crystal  system  method  remark  threshold Xe ion energy for any lasting displacement damage [eV]  threshold electron energy for any lasting knock-on damage [keV]
boron nitride  lattice B atom given an initial recoil energy, hexagonal BN structure, atom with 3 N neighbours, 192 atoms at 0 K, lattice from r2SCAN+rVV10, recoil direction [0.37 -1 0.63 0.62] (58° from a bond), passing 0.6 Å from the N atom 4.1 Å along the path  r²SCAN molecular dynamics  not checked against measurements; from the kinematics of one head-on collision with a free atom  133  159
GaInAs2  lattice In atom given an initial recoil energy, CuAu-ordered zinc-blende lattice, recoiling atom coordinated by 4 As, 144-atom supercell at 0 K, launched along [0.59 -0.24 1] (47° from the nearest bonded neighbour), 1.1 Å impact parameter on the As atom 4.7 Å ahead  r²SCAN molecular dynamics  not checked against measurements; from the kinematics of one head-on collision with a free atom  12.6  453